Within r2SCAN, TaSbO4F2 in Ima2, No. 46 is found to have a magnetic moment of 0.00 μB/atom.